Calculations on AgRh₃Ni₄Pt (Cm) with DFT-r2SCAN yield a formation energy of 0.09 eV atom⁻¹. Calculations on Ba₂Sr₂Ga₁₂AlIn₃ (I4mm) with PET-OMat-S (machine-learned potential) yield a formation energy of -0.38 eV atom⁻¹. With DFT-PBEsol, we obtain for Mg₃HfTiMnN₆ (C2) an incompressibility of 206 GPa. Calculations on the (110) surface of TaNbW₂ (Fm3̄m) (11.3 Å thick film) with DFT-HSE06 yield an electronic density of states near the Fermi level (within about 0.2 eV) of 0.662 states/eV per atom.